Computed values

We ran ωB97M-V//ωB97X-D3(BJ) on the process InHCl₂(g) + e⁻ → InHCl(g) + Cl⁺(g) + 2e⁻ (remark: not checked against measurements) and found that its thermodynamic threshold energy at 0 K is 16.94 eV.
When MoO2Cl2 adsorbed on a full inhibitor layer of 3-hexyne (bound by hexyne + H* → C6H11*; 2.7 per nm²) on amorphous TiO₂ with 4.1 OH/nm² (1.46 nm² cell, gas at 10 Pa) is calculated with transition-state theory on r2SCAN+rVV10 (remark: not checked against measurements; one patch of a glass that a learned potential made; with estimated vibrations), the log10 θ_mol,eq (fractional, non-reactive) at 400 °C is -7.7.
We ran PBEsol + non-self-consistent spin-orbit coupling on rescaled r2SCAN geometries on an isolated 1.08 nm thick (0001) slab of Os (space group P6₃/mmc, No. 194) (5 atomic layers) and found that its g(E_F), electronic density of states per atom at the Fermi level is 1.16 states/(eV atom).
We ran rev-vdW-DF2 on CoH(PF₃)₄_ads on cobalt (0001) and found that its length of the longest Co-P bond within the adsorbed species is 2.08 Å, its length of the longest F-P bond within the adsorbed species is 1.58 Å and its internal Co-H bond length of the adsorbate is 1.51 Å.
We ran LAK on r2SCAN geometries on an O atom (bonded to 1 In, 1 Ga and 2 Zn; 2.94 Å from the defect) at an O vacancy holding one H (charge -1; as H on metal; the missing O was bonded to 1 In, 1 Ga and 1 Zn; nearest metals Ga at 1.8 Å, Zn at 2.0 Å, In at 2.5 Å, Zn at 3.0 Å and Zn at 3.3 Å) in amorphous phase of In-Ga-Zn-O with 2:1:2 cation stoichiometry (remark: such values missed their lab check; a learned potential made the glass; it may ionize in a larger cell; metals trap two of the electrons, and in HSE06 such forms are almost never as stable as charge +1; includes a lasting rearrangement of the glass; the sign means little, as η is near 1) and found that its ¹⁷O quadrupolar coupling constant C_Q is 2.04 MHz.
When the gas-phase reaction WHCl4 → WCl3 + HCl is calculated with CCSD(T)//PBE0-D3(BJ) (remark: not checked against measurements; a large T1 diagnostic; the program warned about an electronic state; the products need a change of spin), the one-step enthalpic barrier at 298 K is 180.3 kJ mol⁻¹.
We ran optB88-vdW//rev-vdW-DF2 on the reaction Ir(acac)(CO)2(g) → Ir(s) + 2 CH2CO(g) + 1/2 C2H2(g) + 2 CO(g) + H2(g) (acac: acetylacetonate) (remark: this method missed its lab check, putting depositions too far uphill) and found that its ZPE-uncorrected reaction energy (electronic energies only) is 5.72 eV, its Gibbs reaction energy at 200 °C, all gases at 1 bar each is 1.87 eV, its Gibbs reaction energy at 300 °C, all gases at 1 bar each is 1.19 eV and its Gibbs reaction energy at 400 °C, all gases at 1 bar each is 0.51 eV.
When a Zn atom (bonded to 4 O; 2.72 Å from the defect) at an O vacancy holding one H (charge -1; as H on metal; the missing O was bonded to 3 In; nearest metals In at 1.4 Å, In at 2.1 Å, In at 2.3 Å, Zn at 2.9 Å and Zn at 3.3 Å) in amorphous phase of In-Ga-Zn-O with 4:2:3 cation stoichiometry is calculated with LAK on r2SCAN geometries (remark: such values missed their lab check; a learned potential made the glass; it may ionize in a larger cell; metals trap two of the electrons, and in HSE06 such forms are almost never as stable as charge +1), the QCC C_Q for Zn-67 is -18.3 MHz.
When Si substituting for Hf (Si_{Hf}) in monoclinic HfO₂ (with the pure elements as reservoirs) is calculated with r2SCAN with HSE06 band edges (remark: not checked against measurements), the defect formation energy E^f for a mid-gap Fermi level is 4.89 eV and the lowest-formation-energy charge state at midgap is 0.00 e.
When C₂H₆ adsorbed on amorphous Si₃N₄ with 4.3 NH₂ and 4.3 NH per nm² (coverage 0.86 per nm², intact) is calculated with r2SCAN+rVV10 (remark: one small patch, and a learned potential made the glass; the surface is metastable, as it has a lower form), the shortest adsorbate-surface C(ads)···H(surf) contact (non-bonded) is 2.44 Å, the largest change in C-H bond length on adsorption is 0.004 Å and the largest Δr(C–C) upon adsorption is 0.000 Å.
We ran RPBE on rescaled r2SCAN geometries on a freestanding [100]-oriented nanowire, 1.06 nm in diameter, of Ag (space group Fm3̄m, No. 225) (21 atoms per repeat, 300 K, current along the wire) (remark: not checked against measurements) and found that its ballistic conductance at -0.2 eV relative to the Fermi level is 8.92 G₀, its ballistic conductance at -0.1 eV relative to the Fermi level is 9.88 G₀, its ballistic conductance at +0.1 eV relative to the Fermi level is 7.82 G₀ and its ballistic conductance at +0.2 eV relative to the Fermi level is 7.26 G₀.
We ran rev-vdW-DF2 on NH₂NH_ads on nickel (111) (remark: this method missed its lab check) and found that its formation energy relative to NH₃(g) and H₂(g) is 0.64 eV.
When Pt substituting for Zn (Pt_{Zn}) in zinc oxide (ZnO) (charge +2, spin 1, about C3v symmetry, nucleus: O with 1 Pt at 2.01 Å and 3 Zn at 2.02 to 2.07 Å, 2.01 Å from the atom with the most spin, mean of 3 alike) is calculated with HSE06 (remark: the ground state is unsure), the a_iso(¹⁷O) is -27.9 MHz, the electron–nuclear dipolar coupling constant T for ¹⁷O (A∥ = A_iso + 2T) is 11.7 MHz, the electric quadrupole interaction constant eQV_zz/h of O-17 is -5.84 MHz, the quadrupole asymmetry parameter is 0.67, the ∫(ρ↑ − ρ↓) dV over the atom's Voronoi cell is 0.278 electrons and the local s-channel spin population (PAW-sphere projection) is 0.008 electrons.
We ran r2SCAN on S at the Σ5 symmetric tilt GB in bcc Mo with boundary plane (310) and tilt axis [001] (interstitial, 3.19 solute atoms per nm²) (remark: the solute changed the boundary's structure) and found that its minimum S-Mo distance is 2.39 Å, its Bader-analysis charge state of the sulfur solute (negative = electrons gained) is -1.35 e and its grain boundary expansion relative to the clean boundary, measured along the boundary normal is 0.30 Å.
We ran scalar-relativistic Hartree-Fock on an isolated pair of neutral Li and Hg atoms (lowest electronic state found, relative to the separate atoms) (remark: not checked against measurements) and found that its interatomic potential energy U(r) at r = 0.9 Å is 60.72 eV, its interatomic potential energy U(r) at r = 1 Å is 40.17 eV, its interatomic potential energy U(r) at r = 1.1 Å is 27.12 eV, its interatomic potential energy U(r) at r = 1.2 Å is 18.74 eV, its interatomic potential energy U(r) at r = 1.3 Å is 13.23 eV and its interatomic potential energy U(r) at r = 1.4 Å is 9.506 eV.
We ran transition-state theory on RPBE//r2SCAN+rVV10 on the etch step *AuF2 + *F → AuF3(g) (the Au is an adatom, and takes F from the terrace) on Au(111) whose terrace holds 3.4 F atoms per nm² (1.16 nm² cell) (remark: not checked against measurements; a higher saddle may lie on the way; the products lie above the transition state) and found that its log10 k for crossing the barrier at 25 °C (k in s⁻¹) is -0.1, its log10 k for crossing the barrier at 250 °C (k in s⁻¹) is 5.1 and its log10 k for crossing the barrier at 600 °C (k in s⁻¹) is 7.8.
We ran r2SCAN with spin–orbit coupling on La3Pd4Zn4 (space group Immm) (r2SCAN structure, axes a < b < c) and found that its specific Sharvin conductance, (001) plane is 0.312 ×10¹⁵ S/m², its specific Sharvin conductance, (100) plane is 0.490 ×10¹⁵ S/m², its specific Sharvin conductance, (010) plane is 0.382 ×10¹⁵ S/m², its specific Sharvin conductance, (110) plane is 0.486 ×10¹⁵ S/m², its specific Sharvin conductance, (101) plane is 0.484 ×10¹⁵ S/m² and its specific Sharvin conductance, (011) plane is 0.368 ×10¹⁵ S/m².
We ran ωB97M-V//ωB97X-D3(BJ) on gaseous Ta(SH)3 (name: tris(sulfanyl)tantalum) (remark: a ground state's spin is unsure; the neutral has a lower form) and found that its ground state multiplicity M is 1.
We ran DD-PBE0 on HSE06 geometries on N on the Al site (N_{Al}) in aluminum nitride (AlN) (charge +1, spin 1/2, about Cs symmetry, nucleus: Al with 4 N at 1.86 to 2.11 Å, 3.12 Å from the atom with the most spin) (remark: the sign means little, as η is near 1) and found that its ²⁷Al quadrupolar coupling constant is 10.9 MHz.
We ran harmonic transition-state theory on RPBE//rev-vdW-DF2 on the surface step HCl* + O* → OH* + Cl* over Co/Si-terminated CoSi(100) (remark: no saddle, as the path falls straight to the products) and found that its log10 of the forward rate constant in s⁻¹ at 200 °C, per site at unit coverages is 11.5, its log10 of the forward rate constant in s⁻¹ at 300 °C, per site at unit coverages is 11.5, its log10 of the forward rate constant in s⁻¹ at 400 °C, per site at unit coverages is 11.6 and its log10 k_b (s⁻¹ per site, unit coverages) at 300 °C is 1.8.
We ran binary-encounter-Bethe (BEB) theory on Hartree-Fock orbitals with an ωB97M-V threshold on gaseous Sb(SH) (name: (sulfanyl)antimony) (remark: not checked against measurements) and found that its total electron ionization (EI) cross-section maximum is 9.18 Å² and its electron impact energy at maximum σ_ion is 53 eV.
When C on N's site at the I1 stacking fault on (0001) in InN (space group P63mc) (charge -1) is calculated with r2SCAN (remark: not checked against measurements), the dopant segregation energy at the site closest to the fault plane, taken from the side of the polar fault with the lower dopant energy, negative values meaning segregation is favored is -0.013 eV.
We ran ωB97M-V//ωB97X-D3(BJ) on gaseous W(OH)3⁺ (cation of: trihydroxotungsten) and found that its ground state multiplicity M is 1.
We ran ωB97X-D3(BJ) on the transition state of the gas-phase reaction Ru(C2H5)Cp(CO)2 + Si(OH)4 → Ru(OSi(OH)3)(C2H5)(CO)2 + CpH (singlet path; second reactant: a molecular model of a silanol, in a model with no Si-H; surface modeled: silica) (remark: another of the model's groups binds in the highest saddle, which may lie too low) and found that its r(Ru–C) for the bond being broken is 2.57 Å, its breaking-bond Ru-C MBO is 0.59, its r(H–O) for the bond being broken is 1.23 Å, its breaking-bond H-O MBO is 0.39, its forming Ru–O bond length is 2.15 Å and its Ru–O Mayer bond order (forming bond) is 0.35.
We ran PBEsol + Boltzmann transport with a constant mean free path on rock-salt ScS (space group Fm3̄m, No. 225) (r2SCAN structure) (remark: not checked against measurements) and found that its transverse orbital magnetoresistance Δρ/ρ at Bλ = 100 T nm (averaged over three axes) is 0.74 %, its transverse orbital magnetoresistance Δρ/ρ at Bλ = 1000 T nm (averaged over three axes) is 11 %, its longitudinal orbital magnetoresistance Δρ/ρ at Bℓ = 100 T nm, averaged over three axes is 0.47 % and its longitudinal orbital magnetoresistance Δρ/ρ at Bℓ = 1000 T nm, averaged over three axes is 3.7 %.
We ran PBEsol (partly with r2SCAN force constants) + T-matrix and Boltzmann transport on interstitial O in zinc-blende AlP (space group F-43m) (charge -2, no free-carrier scattering, 1e20 defects/cm³) (remark: the same calculation in r2SCAN missed its lab check on dopants that give free carriers; the defect's scattering is probably a little low) and found that its 300 K lattice thermal conductivity with phonon MFPs boundary-limited to 20 nm is 8.24 W/(m·K), its 300 K lattice thermal conductivity with phonon MFPs boundary-limited to 100 nm is 15.5 W/(m·K) and its 300 K lattice thermal conductivity with phonon MFPs boundary-limited to 1000 nm is 27.8 W/(m·K).
When randomly located silicon vacancy defects (V_Si) in titanium silicide (TiSi) (space group Pnma, No. 62) (6.2 per 100 lattice sites, or 12% of the Si sites, atoms at rest, averaged over directions) is calculated with PBEsol + Kubo-Greenwood (remark: not checked against measurements; may be somewhat high, as the method gives the perfect crystal a resistivity too; the host has few or slow carriers, so it may be off severalfold), the ρ_0 is 158 micro-ohm cm and the residual resistivity per unit defect concentration is 25 μΩ cm per % of sites.
When polar orthorhombic Hf₀.₅Zr₀.₅O₂ with C substituting for 6.25% of the cations (stress-free, one quasi-random Hf15Zr15C2O64 cell, lowest unconstrained path found for polarization reversal in 32 formula units) is calculated with r2SCAN+rVV10, the cell volume per cation at the saddle point is 34.70 Å3 and the calculated energy gap (at the transition state) is 3.72 eV.
We ran LAK on r2SCAN geometries on a Ga atom (bonded to 4 O at 1.82 to 1.93 Å) in non-crystalline InGaZnO₄ formed by cooling at 3 kelvin per picosecond (defect-free, quenched sample 2) (remark: such values missed their lab check; a learned potential made the glass) and found that its ⁷¹Ga quadrupole coupling C_Q (eQV_zz/h) is 15.6 MHz.
We ran HSE06 on rhenium substituting for tungsten next to one hydrogen adatom in free-standing monolayer 2H-WSe₂ (remark: the same atoms are lower as another defect; such values missed their lab check) and found that its (0/−1) level relative to the valence band maximum is 2.21 eV, its (0/−1) level's depth below the conduction band minimum is -0.14 eV and its CTL (0/-1) w.r.t. vacuum is -3.26 eV.
When reacted N2O (split into N2 (on Ru) and O (on Al and Ru)) on bare RuAl(110) (coverage 1.00 per nm²) is calculated with r2SCAN on r2SCAN+rVV10 geometries (remark: other products may be lower), the work function Φ of the adsorbate/substrate system is 5.03 eV.
When Hf substituting for Zn (Hf_{Zn}) in zinc selenide (ZnSe) is calculated with r2SCAN, the hafnium Bader net charge at a total defect charge of +2 is 2.06 e.